{"compound": "CrB2O4", "space_group": "P21/c", "method": "r²SCAN+U", "calculated minimum vertical gap between the valence and conduction bands [eV]": 3.01}